compound & symmetry & theory & formation energy [eV per atom] & experimental value \\
\hline
NbOBr3 (niobium oxytribromide) & P-421m, No. 113 & r2SCAN+D4 & -1.58 & NbOBr3 (phase not stated): formation enthalpy = -747 kJ/mol (298 K) \\
C2K2N7Na3 & C2/m, No. 12 & r2SCAN & -0.42 & - \\
Cd2PI & P-42c & r2SCAN & -0.38 & - \\
zinc-blende palladium hydride & - & r2SCAN & -0.11 & - \\